First-principles data

1. Ge-doped polar orthorhombic (Pca2_1) Hf$_{0.5}$Zr$_{0.5}$O$_2$ with Ge on 3.12% of the cation sites and uncompensated vacancies on 3.12% of the O sites, stress-free, one quasi-random Zr16Hf15GeO62 cell, single domain, axis 1 the long one and 3 along the polarization as counted from fluorite: PBEsol (remark: not checked against measurements) stiffness coefficient C11 348 GPa, stiffness coefficient C22 349 GPa, stiffness coefficient C33 338 GPa, stiffness coefficient C23 117 GPa, stiffness coefficient C13 107 GPa, stiffness coefficient C12 138 GPa